Crystal & Symmetry & System & Method & Result & expt. \\
\hline
SrSbSe2Br & P212121, orthorhombic & - & r2SCAN+rVV10 & volumetric mass density 5.03 g/cc; E_coh per atom 3.56 eV per atom & - \\
Rb4ZnO3 & P-1, triclinic & - & r2SCAN+rVV10 with independent particles and HSE06's gap, at 589 nm & double refraction at 589 nm (if that is longer than the direct-gap wavelength) 0.085; n at 589 nm (for ħω < direct E_g) 1.81 & - \\
Al4NbCN4 & P3m1, trigonal & - & r²SCAN & E_f -1.35 eV per atom & - \\
Zr3NiN & Cmcm, orthorhombic & - & r2SCAN+rVV10 & maximum plasma frequency 3.70 eV; plasma frequency ratio (largest/intermediate) 1.1 & - \\
AgHgAuI4 & I-4, tetragonal & - & r2SCAN+rVV10 & total magnetic moment per atom 0.00 μB/atom & - \\
AgGaS2 & C222, orthorhombic & temperature: 300 & Boltzmann equation in r2SCAN & mean κ_lat at T = 300 K obtained by solving the phonon Boltzmann equation with r2SCAN force constants 0.88 W m-1 K-1 & AgGaS2 (chalcopyrite, I-42d): thermal conductivity = 0.015 W/(cm K) \\
AlVO4 & C2/m, monoclinic & - & HSE & calculated lowest direct bandgap 3.91 eV & - \\
KTa(BO3)2 & R-3 & gap: G0W0 & the Bethe-Salpeter equation (on r2SCAN's bands) & Bethe-Salpeter binding energy E_b of the first singlet exciton 1.320 eV; energy of the first bright exciton relative to the lowest singlet exciton 534 meV; energy difference ΔE between the first non-dark singlet state and the lowest singlet state 534 meV; first bright exciton's total oscillator strength 0.25 per nm³; f_osc (first bright exciton, optimal polarization) 0.4 per nm³; exciton singlet–triplet splitting 81.6 meV & - \\
La6PtBr10 & P-1, triclinic & - & r2SCAN+rVV10 & total magnetic moment per atom 0.00 μB/atom & - \\
Hf(SCN)2S & C2/m, monoclinic & - & r2SCAN+rVV10 & E_f -0.39 eV per atom & - \\
Cu2P2SeS & P21/m & - & r²SCAN & calculated band gap 0.00 eV & - \\
Ag2BrCl & Amm2 & - & r²SCAN & hole effective mass in the heaviest direction 5.78 m₀; splitting between the top two valence bands at the VBM 0.25 eV; minimum energy separation to the next conduction band for states near the CBM 2.35 eV; minimum energy spacing between the highest and second-highest valence bands near the band edge 0.21 eV & - \\